{"formula": "AuTeCl7", "sg": "P-1, No. 2", "xc": "r²SCAN+D4", "density [g/cm³]": 3.68, "energy above competing phases [meV/atom]": -16}
{"formula": "Cs2CuSb", "sg": "Cmme, No. 67", "xc": "HSEsol", "calculated band gap [eV]": 1.78}
{"formula": "BaHfSe2S", "sg": "Pnma, No. 62", "xc": "HSE06", "calculated least direct gap [eV]": 1.42}
{"formula": "BPS3", "sg": "P213, No. 198", "xc": "DD-r²SCANH", "excess of the least direct gap over the band gap by DD-r2SCANH [eV]": 0.04}